Simulation summary

transition-state theory on optB88-vdW//r²SCAN+rVV10 predicts that the reaction Ru(EtCp)2 → C14H17Ru* + H* (by C-H scission; Ru(EtCp)2 = bis(ethylcyclopentadienyl)ruthenium) at a full inhibitor layer of acetic acid (bound by AcOH + OH* → C2H3O2* + H2O; 3.8 per nm²), less one molecule per cell, on disordered RuO2 layer on Ru(0001), with 3.8 OH per nm² (a model of ruthenium's native oxide) (1.57 nm² cell, gas at 10 Pa) (remark: not checked against measurements; from a constrained structure, not a true saddle; its electronic state is in doubt; one patch of a glass that a learned potential made; the reference layer relaxed to a lower form; with estimated vibrations) has an Arrhenius activation energy for reaction from the adsorbed state (250 °C) of 1.63 eV, a log10 of the first-order rate constant for reaction of the adsorbed species, in s⁻¹, at 250 °C of -2.1, a lg(k<sub>rev</sub>/s⁻¹), T = 250 °C of 6.5 and a lg(r<sub>f</sub> / s⁻¹) per site, reverse reaction excluded, T = 250 °C of -6.5.
transition-state theory on r²SCAN+rVV10 gives the reaction C4H10O3P* + H2O → BuPO3H2 + OH* at a full inhibitor layer of butylphosphonic acid (bound by BuPO3H2 → PC4H10O3* + ½ H2; 5.6 per nm²) on TiN(100) (clean surface) (1.78 nm² supercell, gas pressure 10 Pa) (remark: this method missed its lab check on layers' densities and losses; a higher saddle may lie on the way; its electronic state is in doubt) an Arrhenius activation energy for reaction from the adsorbed state (250 °C) of 1.60 eV, a log10 of the first-order pre-exponential factor for reaction of the adsorbed species in s⁻¹ at 250 °C of 10.0 and a log10 of the first-order rate constant for reaction of the adsorbed species, in s⁻¹, at 250 °C of -5.5.
transition-state theory on r²SCAN+rVV10 predicts that the reaction HfCp(NMe2)3 → C11H22HfN3* + H* (by C-H scission; HfCp(NMe2)3 = (cyclopentadienyl)tris(dimethylamido)hafnium) on clean Ir(111) surface (1.02 nm² supercell, gas pressure 10 Pa) (remark: this method missed its lab check on sticking probabilities; crowded by its periodic images; the adsorbed molecule has a nearly broken bond) has an Arrhenius activation energy for reaction from the adsorbed state (250 °C) of 0.93 eV, a log10 of the first-order pre-exponential factor for reaction of the adsorbed species in s⁻¹ at 250 °C of 13.4 and a log10 of the first-order rate constant for reaction of the adsorbed species, in s⁻¹, at 250 °C of 4.4.
transition-state theory on ωB97M-V//r²SCAN+rVV10 predicts that the reaction Ru(dmbd)(CO)3 → Ru(dmbd)(CO)2* + CO (Ru(dmbd)(CO)3 = tricarbonyl(2,3-dimethylbutadiene)ruthenium) on bare a-HfO<sub>2</sub> (1.19 nm² supercell, gas pressure 10 Pa) (remark: r2SCAN+rVV10 missed its lab check on sticking probabilities; a lower path may exist; one patch of a glass that a learned potential made) has an Arrhenius activation energy for reaction from the adsorbed state (250 °C) of 1.48 eV, a log10 of the first-order rate constant for reaction of the adsorbed species, in s⁻¹, at 250 °C of -2.1, a lg(k<sub>rev</sub>/s⁻¹), T = 250 °C of 7.0 and a log10 of the probability of reaction per gas-surface collision at 250 °C of -8.8.